Calculated properties

Calculations on the reaction (Cp)* → cyclo[CCHCHCHCH]* + H* on Ir(211) precovered with 5.5 O per nm² (1.09 nm² cell) with rev-vdW-DF2 (remark: not checked against measurements) yield a surface reaction energy ΔE, each adsorbate in its own cell of 0.17 eV.

With r2SCAN+rVV10, we obtain for the ligand transfer F* + AlCl(CH3)2 → CH3* + AlFCl(CH3), which hands CH3 to a top Mg atom (originally bonded to 5 F) on MgF₂ (110) surface (surface unit cell of 1.58 nm²) (remark: not checked against measurements; the product has a lower form) an overall reaction energy, separated reactants to separated products of 2.04 eV and an E_des(product) of 2.75 eV.

Calculations on O loss from adsorbed HCHO to give CH₂* and O* on Mo(110) after preadsorption of 2.3 C5H5 per nm² (1.75 nm² surface supercell) with optB88-vdW//rev-vdW-DF2 (remark: not checked against measurements) yield a surface reaction energy ΔE, each adsorbate in its own cell of -1.68 eV.

Calculations on MoH₂* → MoH* + H* on the Mo/Si-terminated (110) surface of tetragonal MoSi₂ with RPBE//rev-vdW-DF2 (remark: this method puts whole depositions too far uphill) yield a surface reaction energy ΔE, each adsorbate in its own cell of 0.80 eV.

Calculations on the reaction Al(CH3)2* + H* → AlCH3* + CH4(g) (elimination from an adsorbed fragment; the group's CH3 leaves with the other site's H) at two bonded surface atoms (In-H and N-Al(CH3)2) on otherwise clean InN(101̄0) surface (surface cell area 1.61 nm²) with RPBE//r2SCAN+rVV10 (remark: not checked against measurements; the initial surface has a lower form; the surface rearranged as it relaxed) yield a reaction energy with products at infinite separation of -0.77 eV and a reaction energy to the adsorbed products, before desorption of -0.61 eV.

Calculations on the reaction H2* → 2 H* on Ni-terminated δ-Ni2Si(100) (axes b < a < c) precovered with 13.4 Si per nm² (1.05 nm² surface supercell) with RPBE//rev-vdW-DF2 (remark: not checked against measurements; the surface itself rearranges) yield a surface reaction energy ΔE, each adsorbate in its own cell of -1.29 eV.

Calculations on the reaction SiH₂Cl₂* → SiH₂Cl* + Cl* on Si-terminated NiSi₂(111) precovered with 1.7 PF₃ per nm² (1.15 nm² surface supercell) with optB88-vdW//rev-vdW-DF2 (remark: not checked against measurements; an adsorbed state may be short-lived) yield a surface reaction energy ΔE, each adsorbate in its own cell of -1.02 eV.

Calculations on the reaction Ti(CH3CH(CH3)O)3(CH3C(CH3)O)* → Ti(CH3CH(CH3)O)3* + CH3C(CH3)O* on Si/Ti-terminated Ti5Si3(0001) with optB88-vdW//rev-vdW-DF2 (remark: this method puts whole depositions too far uphill; the program warned about an electronic state) yield a surface reaction energy ΔE, each adsorbate in its own cell of -1.49 eV.

With rev-vdW-DF2//r2SCAN+rVV10, we obtain for the reaction O-Si(SiCl3)Cl2* + H2O → O-SiCl2(OH)* + SiHCl3 (co-reactant's ligand exchange; following O-H* + Si2Cl6 → O-Si(SiCl3)Cl2* + HCl; the grafted Si is bonded to one O of the surface; SiCl3 = trichlorosilyl) on α-cristobalite SiO₂(101) surface with 4.9 single silanol groups/nm² (1.63 nm² surface cell) (remark: not checked against measurements; other bonds change too) an overall reaction energy ΔE (isolated reactants → isolated products) of -0.72 eV, a ΔE (separated reactants → adsorbed products, before desorption) of -1.19 eV and a ΔE_des (gaseous product) of 0.47 eV.

With optB88-vdW//rev-vdW-DF2, we obtain for SiH₃CH₃* → CH₃* + SiH₃* over NiSi(111) terminated by Ni and Si, CH₂CHCH₂ precoverage 1.7 nm⁻² (1.16 nm² surface supercell) (remark: not checked against measurements) a surface reaction energy ΔE, each adsorbate in its own cell of -1.17 eV.

With RPBE//rev-vdW-DF2, we obtain for the elementary step HCHO* → HCO* + H* on the Al/Cu-terminated η2-CuAl(001) surface, with cell axes ordered b < c < a (remark: not checked against measurements) a surface reaction energy ΔE, each adsorbate in its own cell of 0.69 eV.

With PBE0-D3(BJ) on r2SCAN+rVV10 geometries, we obtain for the reaction Si-OH + HBr → Si-Br + H2O of one molecule with one Si-OH bond in amorphous SiO₂ (OH/Si = 1/6, modeled as Si₃₆O₇₅H₆) (at a representative 1.61 Å Si–O bond, with the attacked Si coordinated by 4 O, and the leaving O by 1 H and 1 Si at 120° to that bond) (remark: the same calculation in r2SCAN+rVV10 missed its lab check on reaction energies; the glass is a bond-switching model) a reaction energy (relative to the gas-phase molecule and pristine glass, by-product in the gas phase, negative if exothermic) of 0.31 eV.

With PBE0-D3(BJ) on r2SCAN+rVV10 geometries, we obtain for the reaction Si-F + H2S → Si-SH + HF of one molecule with one Si-F bond in fluorine-doped silicate glass (SiOF) with 7 at% F (Si₃₆F₈O₆₈ supercell) (average of 3 typical bonds) (remark: the same calculation in r2SCAN+rVV10 missed its lab check on reaction energies; the glass is a bond-switching model) a reaction energy (relative to the gas-phase molecule and pristine glass, by-product in the gas phase, negative if exothermic) of 0.85 eV.

Calculations on the cleavage of AlClI₃* into AlClI₂* and I* on the Al/Cu-terminated (101) surface of θ-phase CuAl₂ with optB88-vdW//rev-vdW-DF2 (remark: this method puts whole depositions too far uphill) yield a surface reaction energy ΔE, each adsorbate in its own cell of -0.78 eV.

With rev-vdW-DF2, we obtain for the reaction Mo(NH2)Br3* + H* → Mo(NH2)Br2* + HBr* on Mo/N-terminated β-Mo2N(001) (remark: this method puts whole depositions too far uphill) a surface reaction energy ΔE, each adsorbate in its own cell of 2.23 eV.

Calculations on the reaction Al-O + NH3 → Al-NH2 + H-O of one molecule with one Al-O bond in vitreous Al₃O₃N (average of 3 typical bonds) with rev-vdW-DF2 on r2SCAN+rVV10 geometries (remark: the same calculation in r2SCAN+rVV10 missed its lab check on reaction energies; a learned potential made the glass; the search is unsure in glasses with a metal; at some sites the attacked bond doesn't fully break; at some sites it includes a lasting rearrangement of the glass) yield a ΔEr with respect to the isolated gas molecule and the empty glass host (exothermic if < 0) of 2.49 eV.

With r2SCAN on r2SCAN+rVV10 geometries, we obtain for the reaction Si-H + HBr → Si-Br + H2 of one molecule with one Si-H bond in silicon-rich a-SiN:H ([H] = 13 at.%, cell composition Si₅₂N₅₆H₁₆) (at one 1.48 Å Si–H bond selected for a low transition-state energy, attacked Si coordinated by 1 H and 3 N, leaving H by 1 Si) (remark: the same calculation in r2SCAN+rVV10 missed its lab check on reaction energies; the glass is a bond-switching model) a reaction energy (relative to the gas-phase molecule and pristine glass, by-product in the gas phase, negative if exothermic) of -0.41 eV.

With RPBE//rev-vdW-DF2, we obtain for HCO* → CH* + O* on the Si-terminated Mo₅Si₃(110) surface (remark: not checked against measurements) a surface reaction energy ΔE, each adsorbate in its own cell of -1.41 eV.

Calculations on ZrBr₄* + AlI₃* → AlBrI₃* + ZrBr₃* over Al-terminated ZrAl₃(110) in the D0_23 structure with RPBE//rev-vdW-DF2 (remark: this method puts whole depositions too far uphill) yield a surface reaction energy ΔE, each adsorbate in its own cell of 1.20 eV.

With RPBE//rev-vdW-DF2, we obtain for the surface step Rh(COD)* → Rh(cyclo[CCH₂CH₂CHCHCH₂CH₂CH])* + H* on Rh(100) (cod: 1,5-cyclooctadiene) (remark: this method puts whole depositions too far uphill) a surface reaction energy ΔE, each adsorbate in its own cell of 0.41 eV.

Calculations on the etch step *ZrCl + *O + HCl(g) → *ZrCl-Cl + *O-H, where Cl is shared with Zr (HCl splitting its H-Cl bond; once the site has reacted with 1 HCl) on clean monoclinic ZrO₂(1̄11) surface (surface unit cell of 1.33 nm²) with r2SCAN+rVV10 (remark: not checked against measurements) yield a ΔE_rxn (separated reactants → product) of -0.84 eV.

With RPBE//rev-vdW-DF2, we obtain for CH₃O* → CH₃* + O* on Co/Si-terminated CoSi₂(110) (remark: not checked against measurements) a surface reaction energy ΔE, each adsorbate in its own cell of -0.98 eV.

With r2SCAN+rVV10, we obtain for the etch step (*Ge)(*GeF)(*Si)SiF + F2(g) → (*GeF)(*Si)SiF2 + *GeF (F2 breaking the Si-Ge back bond) on Si0.5Ge0.5(100)-(2×1), with one F on each dimer atom (at the Si that starts bonded to F at 1.59, Si at 2.35, Ge at 2.39 and Ge at 2.47 Å, whose 2.39 Å bond breaks, 1.22 nm² cell) (remark: not checked against measurements; one random arrangement of the alloy) a ΔE (separated reactants → product) of -6.61 eV.

With rev-vdW-DF2, we obtain for the reaction PH3* → PH2* + H* on Al/Ru-terminated RuAl(110) (remark: not checked against measurements) a surface reaction energy ΔE, each adsorbate in its own cell of -1.01 eV.